Simulation summary

1. (101) surface of α-cristobalite SiO2 with 4.9 Q³ silanols/nm², band of the symmetric Si-C stretch of CH3 bonded to Si (mixed with the symmetric Si-O stretch of O bonded to two Si; one mode per cell) at the reacting site before the step O-SiMe3* + [AlMe2(OiPr)]2 → O-Al2Me3(OiPr)2* + SiMe4 (earlier: SiMe3(NMe2) binds at O-H and loses NMe2 as HNMe2), cell covering 1.6 square nanometres: r2SCAN+rVV10 (remark: such values missed their lab check in r2SCAN+rVV10; less sure, as it couples to atoms that were held) harmonic frequency ω 600 cm^-1, harmonic vibrational frequency upon H-to-D isotopic substitution 545 cm^-1
2. (-111) facet of monoclinic HfO2 hydroxylated to 2.3 terminal and 2.3 bridging OH sites per nm², band of the skeletal bend at CH bonded to two C and Hf (mixed with the bend of CH bonded to two C and Hf; skeletal bend at Hf bonded to 10 C, Cl and O; the higher in wavenumber of 2 such; 4 modes per cell) at the reacting site after the step O-H* + HfCp2Cl2 → O-Hf(C5H5)2Cl* + HCl, cell covering 1.3 square nanometres: PBEsol (remark: such values missed their lab check in r2SCAN+rVV10; the product may have lower forms) harmonic vibrational frequency (intensity-weighted average) 827 cm^-1
3. Ru(0001), with a quarter layer of O in hcp hollows (2×2), band of the antisymmetric Pt-C stretch of CH3 bonded to Pt (one mode per cell) at the reacting site after the step Pt(MeCp)Me3 → Pt(MeCp)Me2* + Me*, cell covering 1.0 square nanometres: PBEsol (remark: such values missed their lab check in r2SCAN+rVV10; the product may have lower forms) harmonic frequency ω 523 cm^-1
4. β-Si3N4(0001) with surface densities of 6.0 nm⁻² for NH2 and 6.0 nm⁻² for NH, band of the Si-N stretch of NH2 bonded to Si (mixed with the motion of the slab's own bonds; 5 modes per cell) at the reacting site before the step N-H* + Hf(NMe2)4 → N-Hf(NMe2)3* + HNMe2, cell covering 1.5 square nanometres: r2SCAN+rVV10 (remark: such values missed their lab check in r2SCAN+rVV10) harmonic vibrational frequency (intensity-weighted average) 834 cm^-1, harmonic vibrational frequency upon H-to-D isotopic substitution 791 cm^-1
5. otherwise H-covered Si(001)-2×1, band of the antisymmetric deformation of SiH3 bonded to Si (2 modes per cell) at the reacting site after the step Si2H6(g) → SiH3* + SiH3* (at the two atoms of one dimer (bare Si and bare C)), 2.4 nm² cell: r2SCAN+rVV10 (remark: the product may have lower forms) harmonic vibrational frequency (intensity-weighted average) 934 cm^-1, harmonic vibrational frequency upon H-to-D isotopic substitution 669 cm^-1